Calculations on the (0001) surface of Zr2N2Te (P63/mmc) with r2SCAN meta-GGA yield a work function of 5.2 eV. Calculations on the (10-2) facet of SnRh₂As (P2₁) with r2SCAN+rVV10 yield a work function of 4.6 eV. With r2SCAN meta-GGA, we obtain for the (10-11) surface of IrPd3Sb4 (P-3m1) a work function of 4.6 eV. Calculations on the (0001) facet of InSc₂₈As₂₄Te₈ (P-3m1) with r2SCAN+rVV10 yield a work function of 5.3 eV. Calculations on the (100) facet of GaCuBa (P2₁3) with r2SCAN meta-GGA yield a work function of 2.7 eV. With DFT (PBEsol), we obtain for the (010) facet of Ga₂ZnTa (Cmmm) a work function of 4.7 eV. With r2SCAN meta-GGA, we obtain for the (10-10) facet of Ti₂GeC MAX phase (P6₃/mmc) a work function of 4.0 eV. With r2SCAN meta-GGA, we obtain for the (221) facet of Al₃Pa (Pm-3m) a work function of 3.8 eV. Calculations on the (11-22) facet of Sn₆NbZr₃Y₆ (P312) with r2SCAN meta-GGA yield a work function of 3.6 eV. Calculations on the (001) facet of GaFe₃B₄ (Pmmm) with r2SCAN meta-GGA yield a work function of 4.5 eV. With r2SCAN meta-GGA, we obtain for the (111) facet of Cu₂MgSc₂ (P4/mbm) a work function of 3.5 eV. With r2SCAN meta-GGA, we obtain for the (110) facet of InTaOs₂ (Fm-3m) a work function of 4.6 eV.